DFT results

## MgZnSe<sub>2</sub> [P3m1], [0001] axis strained uniaxially by +0.75%
GGA-PBEsol results
a-axis lattice constant: 4.077 Å
lattice constant c: 6.761 Å
ρ: 4.225 g/cc
nearest-neighbor distance averaged over all atoms: 2.478 Å
shortest Zn–X distance (X in the first shell): 2.449 Å
largest Zn–ligand distance in the first coordination shell: 2.483 Å